Q: What does LAK on r²SCAN geometries give for a Zn atom (bonded to 4 O; 2.86 Å from the defect) at interstitial H (charge +1; as a hydroxyl; nearest metals Zn at 2.5 Å, In at 2.6 Å, Ga at 2.9 Å, Zn at 2.9 Å and Zn at 3.1 Å) in non-crystalline InGaZnO₄ formed by cooling at 3 kelvin per picosecond (remark: such values missed their lab check; a learned potential made the glass; includes a lasting rearrangement of the glass; the sign means little, as η is near 1)?
A: The zinc-67 quadrupolar coupling C_Q is 42.4 MHz.